DFT results

Q: What does r²SCAN give for cubic Li-Sc-Co compound LiScCo4 (space group #216)?
A: The volume is 13.0 Å³/atom.